Computed values

hcp Ru(0001) / 7.2 C atoms per nm² / CsCl-type RuAl(110) junction, bottom layer first, 15 lower to 8 upper surface cells, strain at most 2%, close-packed rows parallel by DFT-r2SCAN (remark: an idealized interface) => net Bader charge per area of the C -7.4 e/nm²
bcc Mo(110) / 7.1 C atoms per nm² / bcc W(110) junction, from bottom to top, strain no more than 0.3%, close-packed rows aligned by DFT-r2SCAN (remark: an idealized interface; a lower structure may exist) => net Bader charge per area of the C -10.7 e/nm²
hcp Ru(0001) on both sides of 12.3 C atoms per nm², stack order bottom → top, close-packed rows ∥ by DFT-r2SCAN (remark: an idealized interface) => net Bader charge per area of the C -9.5 e/nm²